hexagonal Ru (P63/mmc, hexagonal), pair of substitutional silicon atoms on the Ru sublattice, 96-site supercell, 2.84 Å apart, on lattice sites 2.65 Å apart, sharing 4 host neighbours by r2SCAN meta-GGA (remark: this method missed its lab check on indium's pairs in Cu and Ag; the interaction reaches far, so further shells and periodic images may matter; may not be converged with the k-mesh) -> pair binding energy (positive when binding is favorable) -0.008 eV
cubic Mo (Im-3m, cubic), Si_Mo-O_i pair, 108-site supercell, 2.76 Å apart, sharing no host neighbours, O beside 5 Mo by r2SCAN meta-GGA (remark: not checked against measurements; the interaction reaches far, so further shells and periodic images may matter) -> pair binding energy (positive when binding is favorable) 0.179 eV